PET-OMat-S (machine-learned potential) run on CuZnInSb2 [Pmmm, #47], at 6 GPa finished: volume = 21.5 Å³/atom
PET-OMat-S (machine-learned potential) run on LuNiFeO4 [R3m, #160], +1.2% biaxial strain in the (0001) plane finished: energy relative to the unstrained cell = 2.626 meV/atom, mean in-plane stress, positive in tension = 2.795 GPa